First-principles data

Task: estimate the transition-state theory on HSE06-D3(BJ)//r2SCAN+rVV10 result for the reaction NH2* + toluidine → C7H8N* + NH3 (toluidine = p-toluidine) on amorphous Si3N4 with surface densities of 4.3 NH2 and 4.3 NH per nm² (1.16 nm² cell, gas at 10 Pa) (remark: r2SCAN+rVV10 missed its lab check on sticking probabilities; crowded by its periodic images; its edge-sharing tetrahedra may be unusually reactive; one patch of a glass that a learned potential made; the slab has a lower form; with estimated vibrations).
Answer: lg(k/s⁻¹) for the reaction starting from the adsorbed state, 250 °C -5.2

Q: What does rev-vdW-DF2 give for the band of the Si-H stretch of SiH bonded to two Cl and Ge (one mode per cell) at the reacting site after the step SiH2Cl2(g) → SiHCl2* + H* (at the two atoms of one dimer (bare Si and bare Ge)) on silicon (001) (clean, 2x1 reconstruction) (2.4 nm² cell) (remark: the product may have lower forms)?
A: The avg. bond length (stretching bonds) is 1.494 Å.

Q: What does DFT-r2SCAN give for N on O's site in amorphous InGaZnO4 (at an O site originally bonded to Zn at 1.92 Å, Zn at 1.95 Å, In at 2.09 Å, Zn at 2.22 Å) (remark: a learned potential made the glass; not checked against measurements, and a related check on crystals missed; a single hole may be bound too weakly; one site in one model)?
A: The correlation energy U including structural relaxation is 0.68 eV.

Task: estimate the DD-r2SCAN result for a Si substitutional on Zr (Si(Zr)) in monoclinic zirconium(IV) oxide (net spin 1 μB at charge +1 and 0 μB at charge 0, in a metastable form at charge +1) (remark: such barriers missed their lab check, and real ones can be far lower).
Answer: classical barrier for electron capture at charge state +1 (configuration-coordinate diagram) 1.61 eV